With DFT (PBEsol), we obtain for SrPb2N2 (strontium lead nitride) in #164 an atomic volume of 20.1 Å3/atom.